Simulation summary

Calculations on Ge(111), with one H on each top Ge atom, after adsorbing 0.8 O per nm² (1.25 nm² cell) with HSE06//r2SCAN+rVV10 (remark: r2SCAN+rVV10 missed its lab check on level shifts) yield a shift of the vacuum level from the unmodified surface (against the potential deep in the slab) of 0.08 eV.